Simulation summary

r2SCAN gives an O atom (bonded to 3 In and 1 Ga; to 2 In and 1 Ga without the defect; 3.49 Å from the defect) at interstitial H (charge +1; as a hydroxyl; nearest metals Zn at 2.4 Å, Ga at 2.5 Å, Ga at 2.6 Å, In at 2.8 Å and In at 3.0 Å) in amorphous InGaZnO4 of low density (4.75 g/cm³) (remark: not checked against measurements; a learned potential made the glass; includes a lasting rearrangement of the glass; without the cell's charged background, about 0.2 eV higher per unit of positive charge; with the core hole its sign may differ) an initial-state O 1s binding-energy shift (relative to its element's mean in the defect-free film) of 0.62 eV and an initial-state O 1s binding-energy shift (relative to the same atom without the defect) of 0.44 eV.